Relaxed structures from a DFT study of these cases:
- a 2-atom Sn cluster on bare ZrN(100)
- a single Sn adatom on bare ZrN(100)
- a 3-atom Sn cluster on bare ZrN(100)
- a 4-atom Sn cluster on bare ZrN(100)
- a 5-atom Sn cluster on bare ZrN(100)
- a 6-atom Sn cluster on bare ZrN(100)

They can include metastable forms and reference structures, such as a clean host or a free molecule. Learned potentials proposed many of the starting structures, and made any amorphous part.

A slab (N52Sn5Zr52), relaxed in PBEsol with the first 52 atoms held:
109
Lattice="11.6696 0 0 0 11.6696 0 0 0 25.4" pbc="T T F"
N 0 0 2
Zr 2.244 0.449 2
N 4.488 0.898 2
Zr 6.732 1.346 2
N 8.977 1.795 2
Zr 11.221 2.244 2
N 1.795 2.693 2
Zr 4.04 3.142 2
N 6.284 3.591 2
Zr 8.528 4.04 2
N 10.772 4.488 2
Zr 1.346 4.937 2
N 3.591 5.386 2
Zr 5.835 5.835 2
N 8.079 6.284 2
Zr 10.323 6.732 2
N 0.898 7.181 2
Zr 3.142 7.63 2
N 5.386 8.079 2
Zr 7.63 8.528 2
N 9.874 8.977 2
Zr 0.449 9.425 2
N 2.693 9.874 2
Zr 4.937 10.323 2
N 7.181 10.772 2
Zr 9.425 11.221 2
Zr 0 0 4.289
N 2.244 0.449 4.289
Zr 4.488 0.898 4.289
N 6.732 1.346 4.289
Zr 8.977 1.795 4.289
N 11.221 2.244 4.289
Zr 1.795 2.693 4.289
N 4.04 3.142 4.289
Zr 6.284 3.591 4.289
N 8.528 4.04 4.289
Zr 10.772 4.488 4.289
N 1.346 4.937 4.289
Zr 3.591 5.386 4.289
N 5.835 5.835 4.289
Zr 8.079 6.284 4.289
N 10.323 6.732 4.289
Zr 0.898 7.181 4.289
N 3.142 7.63 4.289
Zr 5.386 8.079 4.289
N 7.63 8.528 4.289
Zr 9.874 8.977 4.289
N 0.449 9.425 4.289
Zr 2.693 9.874 4.289
N 4.937 10.323 4.289
Zr 7.181 10.772 4.289
N 9.425 11.221 4.289
Zr 2.244 0.451 6.542
Zr 6.73 1.333 6.545
Zr 4.029 3.146 6.538
Zr 8.53 4.046 6.531
Zr 5.831 5.833 6.54
Zr 3.145 7.632 6.546
Zr 4.941 10.316 6.547
Zr 9.431 11.213 6.536
N 4.483 0.898 6.573
N 8.976 1.794 6.577
Zr 11.223 2.25 6.554
N 1.794 2.703 6.6
N 6.28 3.585 6.57
N 10.768 4.496 6.624
Zr 1.333 4.956 6.563
N 3.582 5.386 6.608
N 8.08 6.281 6.619
Zr 10.327 6.74 6.583
N 0.902 7.187 6.649
N 5.393 8.078 6.618
Zr 7.641 8.524 6.561
N 9.877 8.977 6.643
Zr 0.45 9.415 6.559
N 2.69 9.874 6.597
N 7.189 10.761 6.606
N 0 11.666 6.6
Zr 4.493 0.904 8.723
Zr 8.967 1.787 8.719
Zr 6.281 3.56 8.714
N 7.642 8.512 8.731
Zr 11.663 0.064 8.778
N 2.269 0.486 8.832
Zr 1.804 2.651 8.779
N 4.054 3.122 8.825
N 8.502 3.997 8.81
Zr 10.733 4.412 8.827
N 1.317 4.967 8.752
Zr 3.648 5.375 8.79
Zr 8.004 6.217 8.824
N 10.348 6.772 8.803
N 3.168 7.637 8.828
Zr 5.35 8.066 8.797
N 0.441 9.402 8.756
Zr 2.749 9.915 8.785
Zr 7.167 10.821 8.784
N 9.421 11.251 8.796
N 6.73 1.34 8.894
N 11.209 2.235 8.87
N 5.817 5.798 8.857
Zr 0.972 7.207 8.899
Zr 9.876 9.05 8.885
N 4.932 10.34 8.856
Sn 1.502 4.784 11.01
Sn 7.608 8.585 10.962
Sn 0.624 9.744 11.004
Sn 9.891 6.472 11.124
Sn 0.654 7.219 12.354

A slab (N52Sn6Zr52), relaxed in r2SCAN+rVV10 with the first 52 atoms held:
110
Lattice="11.6696 0 0 0 11.6696 0 0 0 25.4" pbc="T T F"
N 0 0 2
Zr 2.244 0.449 2
N 4.488 0.898 2
Zr 6.732 1.346 2
N 8.977 1.795 2
Zr 11.221 2.244 2
N 1.795 2.693 2
Zr 4.04 3.142 2
N 6.284 3.591 2
Zr 8.528 4.04 2
N 10.772 4.488 2
Zr 1.346 4.937 2
N 3.591 5.386 2
Zr 5.835 5.835 2
N 8.079 6.284 2
Zr 10.323 6.732 2
N 0.898 7.181 2
Zr 3.142 7.63 2
N 5.386 8.079 2
Zr 7.63 8.528 2
N 9.874 8.977 2
Zr 0.449 9.425 2
N 2.693 9.874 2
Zr 4.937 10.323 2
N 7.181 10.772 2
Zr 9.425 11.221 2
Zr 0 0 4.289
N 2.244 0.449 4.289
Zr 4.488 0.898 4.289
N 6.732 1.346 4.289
Zr 8.977 1.795 4.289
N 11.221 2.244 4.289
Zr 1.795 2.693 4.289
N 4.04 3.142 4.289
Zr 6.284 3.591 4.289
N 8.528 4.04 4.289
Zr 10.772 4.488 4.289
N 1.346 4.937 4.289
Zr 3.591 5.386 4.289
N 5.835 5.835 4.289
Zr 8.079 6.284 4.289
N 10.323 6.732 4.289
Zr 0.898 7.181 4.289
N 3.142 7.63 4.289
Zr 5.386 8.079 4.289
N 7.63 8.528 4.289
Zr 9.874 8.977 4.289
N 0.449 9.425 4.289
Zr 2.693 9.874 4.289
N 4.937 10.323 4.289
Zr 7.181 10.772 4.289
N 9.425 11.221 4.289
Zr 2.246 0.449 6.605
Zr 6.744 1.351 6.553
N 8.988 1.793 6.64
Zr 11.233 2.232 6.574
Zr 4.036 3.136 6.564
N 6.276 3.589 6.637
Zr 8.525 4.04 6.562
N 10.772 4.479 6.625
Zr 1.34 4.934 6.566
N 3.586 5.38 6.638
Zr 5.835 5.837 6.569
N 8.078 6.283 6.605
Zr 10.316 6.734 6.567
N 0.897 7.187 6.631
Zr 3.139 7.631 6.564
N 5.382 8.088 6.634
Zr 7.631 8.527 6.566
N 9.886 8.98 6.632
Zr 0.452 9.441 6.574
Zr 4.934 10.323 6.565
N 7.181 10.775 6.646
Zr 9.431 11.216 6.571
N 0.003 0 6.672
N 4.491 0.897 6.665
N 1.797 2.691 6.672
N 2.694 9.878 6.673
N 6.771 1.361 8.839
Zr 8.937 1.802 8.843
N 11.242 2.221 8.78
N 4.036 3.128 8.759
Zr 6.325 3.613 8.833
Zr 10.747 4.534 8.821
N 1.329 4.958 8.847
Zr 3.571 5.431 8.827
Zr 8.073 6.283 8.767
Zr 0.895 7.134 8.822
N 3.144 7.604 8.846
Zr 5.399 8.032 8.827
Zr 9.832 8.942 8.842
N 0.451 9.456 8.781
N 4.929 10.33 8.76
Zr 7.232 10.779 8.842
N 2.23 0.446 8.881
Zr 4.6 0.917 8.9
Zr 1.773 2.774 8.925
N 8.503 4.062 8.859
N 5.845 5.851 8.884
N 10.298 6.71 8.864
N 7.645 8.51 8.88
Zr 2.703 9.792 8.926
N 9.413 11.213 8.857
Zr 11.614 11.658 8.93
Sn 4.106 3.262 11.036
Sn 5.049 10.232 11.037
Sn 11.012 2.444 11.067
Sn 0.322 9.165 11.068
Sn 2.806 0.557 11.328
Sn 0.215 0.046 12.408

A slab (N52Sn6Zr52), relaxed in r2SCAN+rVV10 with the first 52 atoms held:
110
Lattice="11.6696 0 0 0 11.6696 0 0 0 25.4" pbc="T T F"
N 0 0 2
Zr 2.244 0.449 2
N 4.488 0.898 2
Zr 6.732 1.346 2
N 8.977 1.795 2
Zr 11.221 2.244 2
N 1.795 2.693 2
Zr 4.04 3.142 2
N 6.284 3.591 2
Zr 8.528 4.04 2
N 10.772 4.488 2
Zr 1.346 4.937 2
N 3.591 5.386 2
Zr 5.835 5.835 2
N 8.079 6.284 2
Zr 10.323 6.732 2
N 0.898 7.181 2
Zr 3.142 7.63 2
N 5.386 8.079 2
Zr 7.63 8.528 2
N 9.874 8.977 2
Zr 0.449 9.425 2
N 2.693 9.874 2
Zr 4.937 10.323 2
N 7.181 10.772 2
Zr 9.425 11.221 2
Zr 0 0 4.289
N 2.244 0.449 4.289
Zr 4.488 0.898 4.289
N 6.732 1.346 4.289
Zr 8.977 1.795 4.289
N 11.221 2.244 4.289
Zr 1.795 2.693 4.289
N 4.04 3.142 4.289
Zr 6.284 3.591 4.289
N 8.528 4.04 4.289
Zr 10.772 4.488 4.289
N 1.346 4.937 4.289
Zr 3.591 5.386 4.289
N 5.835 5.835 4.289
Zr 8.079 6.284 4.289
N 10.323 6.732 4.289
Zr 0.898 7.181 4.289
N 3.142 7.63 4.289
Zr 5.386 8.079 4.289
N 7.63 8.528 4.289
Zr 9.874 8.977 4.289
N 0.449 9.425 4.289
Zr 2.693 9.874 4.289
N 4.937 10.323 4.289
Zr 7.181 10.772 4.289
N 9.425 11.221 4.289
Zr 2.241 0.448 6.554
Zr 6.732 1.346 6.579
Zr 11.224 2.245 6.555
Zr 4.056 3.125 6.569
Zr 8.52 4.02 6.567
N 10.763 4.487 6.645
Zr 1.348 4.93 6.558
Zr 5.84 5.828 6.571
Zr 10.317 6.733 6.566
N 0.898 7.181 6.612
Zr 3.148 7.629 6.566
Zr 7.625 8.535 6.571
Zr 0.448 9.432 6.558
N 2.702 9.876 6.645
Zr 4.944 10.343 6.567
Zr 9.409 11.236 6.57
N 11.66 0.002 6.654
N 4.486 0.896 6.67
N 8.978 1.797 6.671
N 1.805 2.691 6.655
N 6.284 3.59 6.705
N 3.596 5.375 6.651
N 8.076 6.279 6.662
N 5.388 8.084 6.662
N 9.869 8.987 6.651
N 7.18 10.772 6.705
N 2.213 0.438 8.83
N 6.733 1.347 8.762
N 11.252 2.255 8.832
N 4.06 3.118 8.76
N 8.518 4.015 8.761
Zr 3.584 5.416 8.847
N 5.829 5.851 8.845
Zr 0.898 7.181 8.771
N 7.636 8.511 8.845
Zr 9.881 8.947 8.846
N 4.947 10.347 8.759
N 9.404 11.245 8.762
Zr 0.036 0.006 8.861
Zr 1.76 2.687 8.863
Zr 10.811 4.509 8.854
N 1.323 4.952 8.866
Zr 8.071 6.312 8.855
N 10.336 6.762 8.873
N 3.129 7.6 8.873
Zr 5.395 8.05 8.856
N 0.472 9.411 8.866
Zr 2.655 9.854 8.856
Zr 4.45 0.888 8.957
Zr 9.014 1.805 8.953
Zr 6.284 3.593 9.012
Zr 7.18 10.77 9.012
Sn 3.827 3.243 11.073
Sn 8.695 4.221 11.074
Sn 4.769 10.145 11.073
Sn 9.64 11.116 11.073
Sn 5.317 1.058 12.181
Sn 8.151 1.635 12.177

A slab (N52Sn6Zr52), relaxed in r2SCAN+rVV10 with the first 52 atoms held:
110
Lattice="11.6696 0 0 0 11.6696 0 0 0 25.4" pbc="T T F"
N 0 0 2
Zr 2.244 0.449 2
N 4.488 0.898 2
Zr 6.732 1.346 2
N 8.977 1.795 2
Zr 11.221 2.244 2
N 1.795 2.693 2
Zr 4.04 3.142 2
N 6.284 3.591 2
Zr 8.528 4.04 2
N 10.772 4.488 2
Zr 1.346 4.937 2
N 3.591 5.386 2
Zr 5.835 5.835 2
N 8.079 6.284 2
Zr 10.323 6.732 2
N 0.898 7.181 2
Zr 3.142 7.63 2
N 5.386 8.079 2
Zr 7.63 8.528 2
N 9.874 8.977 2
Zr 0.449 9.425 2
N 2.693 9.874 2
Zr 4.937 10.323 2
N 7.181 10.772 2
Zr 9.425 11.221 2
Zr 0 0 4.289
N 2.244 0.449 4.289
Zr 4.488 0.898 4.289
N 6.732 1.346 4.289
Zr 8.977 1.795 4.289
N 11.221 2.244 4.289
Zr 1.795 2.693 4.289
N 4.04 3.142 4.289
Zr 6.284 3.591 4.289
N 8.528 4.04 4.289
Zr 10.772 4.488 4.289
N 1.346 4.937 4.289
Zr 3.591 5.386 4.289
N 5.835 5.835 4.289
Zr 8.079 6.284 4.289
N 10.323 6.732 4.289
Zr 0.898 7.181 4.289
N 3.142 7.63 4.289
Zr 5.386 8.079 4.289
N 7.63 8.528 4.289
Zr 9.874 8.977 4.289
N 0.449 9.425 4.289
Zr 2.693 9.874 4.289
N 4.937 10.323 4.289
Zr 7.181 10.772 4.289
N 9.425 11.221 4.289
Zr 5.84 5.841 6.549
N 11.654 0.001 6.648
Zr 2.236 0.444 6.559
N 4.491 0.886 6.628
Zr 6.735 1.338 6.553
N 8.977 1.787 6.632
Zr 11.217 2.249 6.557
N 1.792 2.699 6.646
Zr 4.04 3.134 6.554
N 6.285 3.587 6.613
Zr 8.538 4.049 6.564
N 10.788 4.497 6.647
Zr 1.352 4.949 6.569
N 8.082 6.294 6.632
Zr 10.324 6.744 6.553
Zr 3.155 7.633 6.593
Zr 7.619 8.532 6.6
Zr 0.446 9.426 6.559
Zr 4.944 10.313 6.592
Zr 9.409 11.217 6.58
N 3.597 5.386 6.664
N 0.904 7.188 6.668
N 5.389 8.072 6.68
N 9.865 8.98 6.669
N 2.695 9.868 6.679
N 7.174 10.776 6.677
N 1.361 4.942 8.731
Zr 0.016 0.008 8.843
Zr 4.458 0.957 8.836
N 6.734 1.362 8.825
N 11.228 2.261 8.805
Zr 1.791 2.655 8.845
Zr 6.31 3.584 8.768
N 5.835 5.795 8.802
N 10.341 6.737 8.795
N 3.139 7.624 8.825
N 7.626 8.583 8.803
N 4.974 10.281 8.802
N 9.389 11.192 8.79
N 2.206 0.477 8.878
Zr 8.982 1.865 8.852
N 4.066 3.134 8.876
Zr 10.745 4.501 8.851
Zr 3.647 5.323 8.898
Zr 8.1 6.228 8.851
Zr 0.86 7.214 8.905
Zr 9.895 8.96 8.909
N 0.428 9.43 8.852
Zr 2.63 9.911 8.896
N 8.543 4.037 8.965
Zr 5.41 8.015 8.973
Zr 7.164 10.844 8.967
Sn 1.324 4.91 10.973
Sn 3.125 7.565 11.134
Sn 7.733 8.018 11.116
Sn 4.692 10.647 11.102
Sn 9.576 11.55 11.094
Sn 7.248 10.461 12.41

A slab (N52Sn6Zr52), relaxed in r2SCAN+rVV10 with the first 52 atoms held:
110
Lattice="11.6696 0 0 0 11.6696 0 0 0 25.4" pbc="T T F"
N 0 0 2
Zr 2.244 0.449 2
N 4.488 0.898 2
Zr 6.732 1.346 2
N 8.977 1.795 2
Zr 11.221 2.244 2
N 1.795 2.693 2
Zr 4.04 3.142 2
N 6.284 3.591 2
Zr 8.528 4.04 2
N 10.772 4.488 2
Zr 1.346 4.937 2
N 3.591 5.386 2
Zr 5.835 5.835 2
N 8.079 6.284 2
Zr 10.323 6.732 2
N 0.898 7.181 2
Zr 3.142 7.63 2
N 5.386 8.079 2
Zr 7.63 8.528 2
N 9.874 8.977 2
Zr 0.449 9.425 2
N 2.693 9.874 2
Zr 4.937 10.323 2
N 7.181 10.772 2
Zr 9.425 11.221 2
Zr 0 0 4.289
N 2.244 0.449 4.289
Zr 4.488 0.898 4.289
N 6.732 1.346 4.289
Zr 8.977 1.795 4.289
N 11.221 2.244 4.289
Zr 1.795 2.693 4.289
N 4.04 3.142 4.289
Zr 6.284 3.591 4.289
N 8.528 4.04 4.289
Zr 10.772 4.488 4.289
N 1.346 4.937 4.289
Zr 3.591 5.386 4.289
N 5.835 5.835 4.289
Zr 8.079 6.284 4.289
N 10.323 6.732 4.289
Zr 0.898 7.181 4.289
N 3.142 7.63 4.289
Zr 5.386 8.079 4.289
N 7.63 8.528 4.289
Zr 9.874 8.977 4.289
N 0.449 9.425 4.289
Zr 2.693 9.874 4.289
N 4.937 10.323 4.289
Zr 7.181 10.772 4.289
N 9.425 11.221 4.289
Zr 2.244 0.449 6.578
Zr 6.735 1.348 6.553
Zr 11.239 2.228 6.571
Zr 4.031 3.12 6.567
N 6.274 3.589 6.645
Zr 8.528 4.032 6.559
Zr 1.352 4.93 6.57
Zr 5.828 5.835 6.566
N 8.079 6.283 6.612
Zr 10.33 6.732 6.567
Zr 3.136 7.638 6.57
Zr 7.629 8.535 6.558
N 9.884 8.978 6.645
Zr 0.457 9.446 6.569
Zr 4.919 10.341 6.569
Zr 9.422 11.22 6.556
N 4.491 0.9 6.669
N 8.987 1.793 6.654
N 1.796 2.693 6.704
N 10.777 4.478 6.65
N 3.589 5.382 6.662
N 0.9 7.186 6.661
N 5.381 8.09 6.651
N 2.692 9.874 6.704
N 7.171 10.774 6.654
N 11.668 11.668 6.67
N 2.242 0.448 8.759
N 6.761 1.357 8.831
N 11.244 2.22 8.762
N 4.029 3.118 8.761
Zr 10.766 4.519 8.845
N 1.341 4.951 8.845
Zr 8.079 6.282 8.77
N 3.148 7.617 8.844
Zr 5.392 8.05 8.844
N 0.46 9.451 8.761
N 4.915 10.347 8.762
N 9.395 11.209 8.83
Zr 8.939 1.788 8.86
Zr 6.321 3.61 8.854
N 8.505 4.055 8.866
Zr 3.582 5.415 8.853
N 5.849 5.865 8.871
N 10.31 6.702 8.872
Zr 0.907 7.152 8.853
N 7.654 8.512 8.864
Zr 9.834 8.957 8.854
Zr 7.216 10.779 8.861
Zr 4.53 0.907 8.956
Zr 1.796 2.698 9.015
Zr 2.693 9.87 9.015
Zr 11.633 11.661 8.955
Sn 11.003 2.345 11.073
Sn 4.208 3.324 11.072
Sn 0.279 9.246 11.075
Sn 5.151 10.218 11.07
Sn 0.832 0.162 12.175
Sn 3.662 0.738 12.181

A slab (N52Sn6Zr52), relaxed in RPBE with the first 52 atoms held:
110
Lattice="11.6696 0 0 0 11.6696 0 0 0 25.4" pbc="T T F"
N 0 0 2
Zr 2.244 0.449 2
N 4.488 0.898 2
Zr 6.732 1.346 2
N 8.977 1.795 2
Zr 11.221 2.244 2
N 1.795 2.693 2
Zr 4.04 3.142 2
N 6.284 3.591 2
Zr 8.528 4.04 2
N 10.772 4.488 2
Zr 1.346 4.937 2
N 3.591 5.386 2
Zr 5.835 5.835 2
N 8.079 6.284 2
Zr 10.323 6.732 2
N 0.898 7.181 2
Zr 3.142 7.63 2
N 5.386 8.079 2
Zr 7.63 8.528 2
N 9.874 8.977 2
Zr 0.449 9.425 2
N 2.693 9.874 2
Zr 4.937 10.323 2
N 7.181 10.772 2
Zr 9.425 11.221 2
Zr 0 0 4.289
N 2.244 0.449 4.289
Zr 4.488 0.898 4.289
N 6.732 1.346 4.289
Zr 8.977 1.795 4.289
N 11.221 2.244 4.289
Zr 1.795 2.693 4.289
N 4.04 3.142 4.289
Zr 6.284 3.591 4.289
N 8.528 4.04 4.289
Zr 10.772 4.488 4.289
N 1.346 4.937 4.289
Zr 3.591 5.386 4.289
N 5.835 5.835 4.289
Zr 8.079 6.284 4.289
N 10.323 6.732 4.289
Zr 0.898 7.181 4.289
N 3.142 7.63 4.289
Zr 5.386 8.079 4.289
N 7.63 8.528 4.289
Zr 9.874 8.977 4.289
N 0.449 9.425 4.289
Zr 2.693 9.874 4.289
N 4.937 10.323 4.289
Zr 7.181 10.772 4.289
N 9.425 11.221 4.289
Zr 2.244 0.448 6.596
Zr 6.733 1.347 6.622
Zr 11.22 2.245 6.595
Zr 4.056 3.126 6.617
Zr 8.521 4.019 6.612
Zr 1.347 4.932 6.597
Zr 5.839 5.829 6.612
Zr 10.318 6.733 6.607
N 0.898 7.181 6.631
Zr 3.147 7.63 6.607
Zr 7.626 8.534 6.612
Zr 0.448 9.431 6.597
Zr 4.945 10.343 6.614
Zr 9.41 11.238 6.615
N 11.661 0.003 6.682
N 4.489 0.897 6.709
N 8.976 1.796 6.71
N 1.804 2.69 6.681
N 6.286 3.589 6.732
N 10.763 4.486 6.669
N 3.596 5.375 6.669
N 8.076 6.277 6.68
N 5.389 8.085 6.679
N 9.869 8.988 6.67
N 2.703 9.877 6.667
N 7.181 10.774 6.733
N 6.731 1.346 8.849
N 4.059 3.119 8.845
N 8.52 4.018 8.841
Zr 0.897 7.181 8.819
N 4.947 10.346 8.847
N 9.407 11.243 8.841
Zr 0.035 0.004 8.911
N 2.216 0.44 8.914
N 11.249 2.253 8.911
Zr 1.761 2.69 8.908
Zr 10.808 4.511 8.902
N 1.325 4.952 8.946
Zr 3.58 5.418 8.892
N 5.829 5.851 8.925
Zr 8.073 6.314 8.9
Zr 5.392 8.049 8.898
N 7.636 8.512 8.925
Zr 9.884 8.944 8.894
N 0.47 9.41 8.945
Zr 2.657 9.851 8.898
Zr 4.454 0.888 9.029
Zr 9.012 1.804 9.033
N 10.336 6.759 8.953
N 3.129 7.603 8.953
Zr 6.282 3.606 9.053
Zr 7.184 10.757 9.055
Sn 3.816 3.285 11.213
Sn 8.697 4.252 11.218
Sn 4.778 10.105 11.22
Sn 9.653 11.084 11.213
Sn 5.259 1.049 12.399
Sn 8.165 1.635 12.374

A slab (N52Sn6Zr52), relaxed in PBEsol with the first 52 atoms held:
110
Lattice="11.6696 0 0 0 11.6696 0 0 0 25.4" pbc="T T F"
N 0 0 2
Zr 2.244 0.449 2
N 4.488 0.898 2
Zr 6.732 1.346 2
N 8.977 1.795 2
Zr 11.221 2.244 2
N 1.795 2.693 2
Zr 4.04 3.142 2
N 6.284 3.591 2
Zr 8.528 4.04 2
N 10.772 4.488 2
Zr 1.346 4.937 2
N 3.591 5.386 2
Zr 5.835 5.835 2
N 8.079 6.284 2
Zr 10.323 6.732 2
N 0.898 7.181 2
Zr 3.142 7.63 2
N 5.386 8.079 2
Zr 7.63 8.528 2
N 9.874 8.977 2
Zr 0.449 9.425 2
N 2.693 9.874 2
Zr 4.937 10.323 2
N 7.181 10.772 2
Zr 9.425 11.221 2
Zr 0 0 4.289
N 2.244 0.449 4.289
Zr 4.488 0.898 4.289
N 6.732 1.346 4.289
Zr 8.977 1.795 4.289
N 11.221 2.244 4.289
Zr 1.795 2.693 4.289
N 4.04 3.142 4.289
Zr 6.284 3.591 4.289
N 8.528 4.04 4.289
Zr 10.772 4.488 4.289
N 1.346 4.937 4.289
Zr 3.591 5.386 4.289
N 5.835 5.835 4.289
Zr 8.079 6.284 4.289
N 10.323 6.732 4.289
Zr 0.898 7.181 4.289
N 3.142 7.63 4.289
Zr 5.386 8.079 4.289
N 7.63 8.528 4.289
Zr 9.874 8.977 4.289
N 0.449 9.425 4.289
Zr 2.693 9.874 4.289
N 4.937 10.323 4.289
Zr 7.181 10.772 4.289
N 9.425 11.221 4.289
Zr 2.242 0.447 6.538
Zr 11.223 2.246 6.541
Zr 1.349 4.932 6.54
Zr 10.319 6.733 6.547
Zr 3.146 7.63 6.547
Zr 0.447 9.43 6.54
N 11.661 0.002 6.614
N 4.489 0.897 6.638
Zr 6.732 1.347 6.557
N 8.977 1.796 6.637
N 1.803 2.691 6.616
Zr 4.052 3.127 6.554
Zr 8.522 4.023 6.552
N 10.765 4.487 6.606
N 3.596 5.377 6.611
Zr 5.839 5.83 6.553
N 8.077 6.279 6.62
N 0.897 7.181 6.577
N 5.388 8.084 6.62
Zr 7.626 8.533 6.553
N 9.869 8.985 6.61
N 2.7 9.876 6.608
Zr 4.942 10.34 6.551
Zr 9.412 11.235 6.556
N 6.284 3.589 6.661
N 7.179 10.774 6.661
N 6.737 1.348 8.741
N 4.057 3.121 8.729
N 8.521 4.016 8.73
Zr 0.898 7.182 8.724
N 4.942 10.345 8.728
N 9.406 11.243 8.731
Zr 0.038 0.007 8.798
N 2.212 0.438 8.811
N 11.253 2.255 8.814
Zr 1.758 2.685 8.8
Zr 10.815 4.509 8.793
N 1.325 4.954 8.838
Zr 3.581 5.422 8.788
N 5.828 5.855 8.82
Zr 8.07 6.318 8.795
N 10.337 6.761 8.843
N 3.128 7.602 8.844
Zr 5.395 8.046 8.795
N 7.636 8.508 8.819
Zr 9.884 8.941 8.788
N 0.471 9.409 8.838
Zr 2.651 9.855 8.795
Zr 4.447 0.888 8.891
Zr 9.013 1.805 8.888
Zr 6.282 3.593 8.92
Zr 7.179 10.769 8.92
Sn 3.85 3.252 11.01
Sn 8.665 4.225 11.009
Sn 4.794 10.146 11.012
Sn 9.613 11.099 11.008
Sn 5.353 1.065 12.089
Sn 8.184 1.641 12.136

A slab (N52Sn6Zr52), relaxed in RPBE with the first 52 atoms held:
110
Lattice="11.6696 0 0 0 11.6696 0 0 0 25.4" pbc="T T F"
N 0 0 2
Zr 2.244 0.449 2
N 4.488 0.898 2
Zr 6.732 1.346 2
N 8.977 1.795 2
Zr 11.221 2.244 2
N 1.795 2.693 2
Zr 4.04 3.142 2
N 6.284 3.591 2
Zr 8.528 4.04 2
N 10.772 4.488 2
Zr 1.346 4.937 2
N 3.591 5.386 2
Zr 5.835 5.835 2
N 8.079 6.284 2
Zr 10.323 6.732 2
N 0.898 7.181 2
Zr 3.142 7.63 2
N 5.386 8.079 2
Zr 7.63 8.528 2
N 9.874 8.977 2
Zr 0.449 9.425 2
N 2.693 9.874 2
Zr 4.937 10.323 2
N 7.181 10.772 2
Zr 9.425 11.221 2
Zr 0 0 4.289
N 2.244 0.449 4.289
Zr 4.488 0.898 4.289
N 6.732 1.346 4.289
Zr 8.977 1.795 4.289
N 11.221 2.244 4.289
Zr 1.795 2.693 4.289
N 4.04 3.142 4.289
Zr 6.284 3.591 4.289
N 8.528 4.04 4.289
Zr 10.772 4.488 4.289
N 1.346 4.937 4.289
Zr 3.591 5.386 4.289
N 5.835 5.835 4.289
Zr 8.079 6.284 4.289
N 10.323 6.732 4.289
Zr 0.898 7.181 4.289
N 3.142 7.63 4.289
Zr 5.386 8.079 4.289
N 7.63 8.528 4.289
Zr 9.874 8.977 4.289
N 0.449 9.425 4.289
Zr 2.693 9.874 4.289
N 4.937 10.323 4.289
Zr 7.181 10.772 4.289
N 9.425 11.221 4.289
Zr 2.238 0.444 6.601
Zr 6.735 1.338 6.595
Zr 11.217 2.247 6.599
Zr 4.042 3.135 6.596
N 6.285 3.587 6.635
Zr 8.536 4.049 6.608
Zr 1.351 4.947 6.612
Zr 5.841 5.84 6.591
Zr 10.322 6.744 6.596
Zr 3.154 7.632 6.635
Zr 7.619 8.531 6.643
Zr 0.446 9.426 6.602
Zr 4.944 10.316 6.634
Zr 9.41 11.218 6.621
N 11.655 0 6.667
N 4.492 0.887 6.654
N 8.977 1.788 6.661
N 1.793 2.7 6.671
N 10.787 4.497 6.673
N 3.596 5.388 6.693
N 8.081 6.294 6.66
N 0.905 7.186 6.695
N 5.388 8.074 6.703
N 9.864 8.981 6.694
N 2.696 9.867 6.697
N 7.175 10.775 6.713
Zr 6.309 3.585 8.819
N 1.36 4.941 8.812
Zr 0.018 0.006 8.89
Zr 4.46 0.951 8.889
N 6.733 1.361 8.91
Zr 8.982 1.858 8.906
N 11.229 2.259 8.888
Zr 1.791 2.654 8.892
Zr 10.742 4.498 8.9
N 5.838 5.8 8.886
Zr 8.097 6.236 8.91
N 10.336 6.738 8.882
N 3.138 7.626 8.914
N 7.625 8.579 8.882
N 0.433 9.429 8.94
Zr 2.638 9.91 8.939
N 4.968 10.285 8.877
N 9.394 11.194 8.863
N 2.21 0.474 8.961
N 4.066 3.132 8.96
N 8.54 4.038 9.05
Zr 3.645 5.326 8.95
Zr 0.866 7.212 8.954
Zr 5.401 8.024 9.009
Zr 9.895 8.962 8.953
Zr 7.165 10.84 9.038
Sn 1.323 4.911 11.104
Sn 9.605 11.534 11.237
Sn 3.146 7.56 11.307
Sn 7.72 8.018 11.277
Sn 4.656 10.649 11.258
Sn 7.238 10.502 12.631
